Simulation summary

At the hybrid DFT (HSE06) level, an O vacancy with 2 N in place of 2 O beside it near the interface of amorphous Al2O3 on bixbyite In2O3(001) (within non-crystalline Al2O3, 0.1 Å from interface no. 1) (remark: one site in one model; shallow levels aren't counted; includes a wider rearrangement of the stack) shows a most stable charge state for EF at the bixbyite In2O3 VBM of 3 e and a lowest-energy charge state when the Fermi level lies at the conduction band edge of bixbyite In2O3 of 0.00 e.